Calculated properties

At the DFT-HSE06 level, CeNF (space group No. 166) (+5.4% shear deformation between [1-100] and [0001]) (remark: doubtful) shows an electron effective mass of 4.69 m_e.